DFT results

HSEsol predicts that a neutral missing Hf atom (13-fold site) in Hf6PdIn2 (P-62m, no. 189) (27 atoms/cell) has a mean density of states in a window of roughly ±0.4 eV centred on EF of 0.594 states/eV per atom. DFT (PBEsol) gives an Au-on-Ni substitution in RuNiCu8Al2 (P3m1, no. 156) (site fraction 1/4) a mean density of states in a window of roughly ±0.4 eV centred on EF of 0.530 states/eV per atom. r2SCAN+rVV10 predicts that SrNi4Cu8 (I4/mmm, no. 139) has a mean density of states in a window of roughly ±0.4 eV centred on EF of 0.593 states/eV per atom. r2SCAN meta-GGA predicts that a Pd-on-Co substitution in ScZrRuCo (F-43m, no. 216) (site fraction 1/8) has a mean density of states in a window of roughly ±0.4 eV centred on EF of 0.398 states/eV per atom, a spin polarization P close to the Fermi level of 18.40 %, a total magnetic moment per cell of 4.075 μ_B and a highest spin magnetic moment among all atomic sites of 1.352 μ_B. DFT (PBEsol) predicts that a neutral Al interstitial in LaFeAl11 (P-1, no. 2) (26 atoms/cell) has a mean density of states in a window of roughly ±0.4 eV centred on EF of 0.457 states/eV per atom. In the lab, Fe5Si3 (P63/mcm) shows an ordered moment of 1.05 μB (Mn5Si3 type, for Fe, one of two inequivalent Fe sites). HISS predicts that xifengite (Fe5Si3) has a mean density of states in a window of roughly ±0.4 eV centred on EF of 0.191 states/eV per atom, a spin polarization P close to the Fermi level of -9.71 % and a highest spin magnetic moment among all atomic sites of 2.623 μ_B. PBEsol+SOC gives a Sn-on-Rh substitution in PuRh3 (Pm-3m, no. 221) (site fraction 1/24) a mean density of states in a window of roughly ±0.4 eV centred on EF of 1.871 states/eV per atom, a total magnetic moment per cell of 23.93 μ_B, a highest spin magnetic moment among all atomic sites of 3.723 μ_B and a largest magnitude of the atomic orbital moment μL of 2.830 μ_B. SCAN predicts that AuBi2As (R3m, no. 160) has a mean density of states in a window of roughly ±0.4 eV centred on EF of 0.423 states/eV per atom.